Simulation summary

According to r2SCAN, Au3Pd2 in No. 71 has a bulk modulus of 165 GPa.

At the PET-OMat-S (machine-learned potential) level, CNTi2V2 in No. 6 shows a bulk modulus of 210 GPa.

At the PET-MAD-S 1.6 (machine-learned potential) level, CaHP in No. 62 shows a bulk modulus of 48 GPa.

According to PBEsol, AgGeIn2Sr in No. 107 has a bulk modulus of 55 GPa.

At the r2SCAN level, RbVSe2 in I-4m2 shows a bulk modulus of 33 GPa.

According to PET-OMat-S (machine-learned potential), AgIn2LiSe4 in No. 82 has a bulk modulus of 36 GPa.

According to PBEsol, Au2Ca3Sb2Sr in No. 115 has a bulk modulus of 48 GPa.

At the PBEsol level, Ge3Pd3Ti2V in No. 38 (remark: not the ground state; doubtful) shows a bulk modulus of 174 GPa.

At the SevenNet-0 (machine-learned potential) level, BaMgAs2 in P-6m2 shows a bulk modulus of 39 GPa.

According to r2SCAN, epsilon-NTi2 has a bulk modulus of 215 GPa.

According to PBEsol, CdMg2Se6Zn3 in No. 1 has a bulk modulus of 56 GPa.

At the LDA level, Rb2LaYO4 in P2/m shows a bulk modulus of 87 GPa.